First-principles data

Formula & Symmetry & System & Theory & Remark & Result \\
\hline
gaseous n-C3F7I & - & name: heptafluoro-1-iodopropane & binary-encounter-Bethe (BEB) theory on G0W0 levels//ωB97X-D3(BJ) & not checked against measurements & k_iz (Maxwellian, T_e = 2 eV) 2.3e-16 m³/s; k_iz (Maxwellian, T_e = 3 eV) 2e-15 m³/s; k_iz (Maxwellian, T_e = 5 eV) 1.5e-14 m³/s; k_iz (Maxwellian, T_e = 10 eV) 8.8e-14 m³/s \\
a-Ga-Zn-O (cation ratio Ga:Zn = 2:1) & - & O atom (bonded to 2 Ga and 2 Zn; to 1 Ga and 2 Zn without the defect; 3.80 Å from the defect) at an O vacancy with one H 2.5 Å away (charge -1; as H on metal; the missing O was bonded to 2 Ga and 2 Zn; the metals nearest to the vacant site are Zn at 1.6 Å, Ga at 2.1 Å, Ga at 2.2 Å, Zn at 2.4 Å and Ga at 3.6 Å) & r²SCAN & not checked against measurements; a learned potential made the glass; metals trap two of the electrons; without the cell's charged background, about 0.2 eV higher per unit of positive charge; with the core hole its sign may differ & initial-state oxygen 1s core-electron binding energy minus its mean value in the film without defects -0.40 eV; initial-state ΔBE(O 1s) vs. the same atom without the defect 0.71 eV \\
bare, unpassivated (10-10) GaN & - & intact adsorbed TaCl5, adsorption density 1.01 nm⁻² & r²SCAN on r²SCAN+rVV10 geometries & partly dissociated, with a bond stretched by over 18% & ΔE_vac relative to the adsorbate-free surface 0.83 eV \\
HfZrO4 & #7 & (C_O + Sc_Hf) complex, polar orthorhombic phase, Hf and Zr in alternate (001) planes, charge 0, spin 1/2, on the O site with 2 Hf and 1 Zr at a mean 2.11 Å, about C1 symmetry, nucleus: Zr with 6 O at 2.04 to 2.34 Å and 1 C at 2.36 Å, 2.36 Å from the atom with the most spin & r²SCAN on HSE06 geometries & this charge is never the stable one & quadrupolar coupling constant of ⁹¹Zr -39.8 MHz; net spin within the atom's Voronoi cell 0.068 electrons \\
amorphous In-Zn oxide (In:Zn = 1:5) & - & In atom (bonded to 5 O; 3.94 Å from the defect) at interstitial H (charge -1; as H on metal; nearest metals Zn at 1.6 Å, Zn at 1.8 Å, Zn at 2.2 Å, Zn at 3.3 Å and Zn at 3.3 Å) & LAK on r²SCAN geometries & such values missed their lab check, which had only other elements; a learned potential made the glass; usually not the lowest form at this charge; includes a lasting rearrangement of the glass & ¹¹⁵In NQCC (C_Q) 327 MHz \\
reaction SiH3CH3* → CH3* + SiH3* on Ni-terminated δ-Ni2Si(100) (axes b < a < c) precovered with 7.6 CH3 per nm² & - & cell cross-section 1.05 nm^2 & harmonic transition-state theory on RPBE//rev-vdW-DF2 & the layer rearranges into a higher form than its reference, and a lower one may exist; the search may have missed a lower arrangement of the layer; only an estimate, as no saddle converged; the reactant is unbound in this method, so this means little & log₁₀ of the forward rate constant k_f (s⁻¹) at 200 °C -26.8; log₁₀ of the forward rate constant k_f (s⁻¹) at 300 °C -20.4; log₁₀ of the forward rate constant k_f (s⁻¹) at 400 °C -15.9 \\
Ni impurity at the fcc-Cu Σ13(510)[001] STGB & - & area per solute atom of 0.98 nm² & r²SCAN & not checked against measurements & E_seg^FS (substitutional site in bulk Cu → most stable site on either fracture surface, negative = bound) -0.01 eV \\
a-InGaZnO (In:Ga:Zn = 1:4:1) & - & H atom (neighbours Ga at 1.62 Å (which has 3 O), Zn at 1.76 Å (4 O); nearest O at 2.64 and 2.64 Å) at an O vacancy holding one H (charge +1; as H on metal; the missing O was bonded to 1 In, 2 Ga and 1 Zn; nearest metals Ga at 1.8 Å, Zn at 2.1 Å, Ga at 2.3 Å, In at 2.4 Å and Ga at 3.5 Å) & HSE06 on r²SCAN geometries & such values missed their lab check, which had only other elements; a learned potential made the glass & quadrupolar coupling C_Q(²H) 0.077 MHz; EFG asymmetry parameter η 0.28 \\
initially bare Cu2O(111) surface at HCl coverage of 7.3 nm⁻² & - & 1.24 nm^2 surface supercell & r²SCAN+rVV10 & a rebuilt layer, which a real surface needn't reach & broken backbonds per supercell 21 \\
quartz (SiO2) & #154 & (Ga_Si + Cu_i) complex, charge -1, spin 1/2, about C1 symmetry, nucleus: Si with 4 O at 1.64 to 1.72 Å and 1 Cu at 2.34 Å, 2.34 Å from the atom with the most spin & DD-PBE0 on HSE06 geometries & this charge is never the stable one; the isotropic part lacks core polarization & ²⁹Si Fermi contact term -332 MHz; anisotropic part b of the silicon-29 hyperfine interaction (where A∥ = a + 2b) -23.9 MHz \\
adsorbed SiH3SiH2 on Si-terminated CoSi2(111) carrying 5.4 pre-adsorbed Co per nm² & - & cell cross-section 1.12 nm^2 & optB88-vdW//rev-vdW-DF2 & the same calculation in rev-vdW-DF2 missed its lab check on clean surfaces & formation energy w.r.t. SiH4(g) + H2(g) -2.64 eV \\
MoP & #187 & Pt_P & RPBE on r²SCAN geometries & not checked against measurements & heat of solution of platinum (references: bulk Pt and bulk P) 2.83 eV \\